Computed values

Task: estimate the ωB97X-D3(BJ) result for gaseous P2⁺ (doublet, cation of: diphosphorus).
Answer: distance between the P atoms 1.945 Å